Crystal  System  Theory  Remark  C_Q (e²qQ/h) of ¹¹⁵In [MHz]  EFG asymmetry parameter η
InGaZnO$_4$ in the amorphous phase  In atom (neighbours O at 2.02, 2.05, 2.12 and 2.22 Å; nearest metal Zn at 3.28 Å; 3.05 Å from the defect) at an O vacancy (charge +2; the missing O was bonded to 3 In and 1 Ga; nearest metals In at 2.1 Å, Ga at 2.3 Å, In at 2.5 Å, In at 3.0 Å and Ga at 3.3 Å)  LAK on r2SCAN geometries  such values missed their lab check, which had only other elements; a learned potential made the glass; includes a lasting rearrangement of the glass  -238  0.53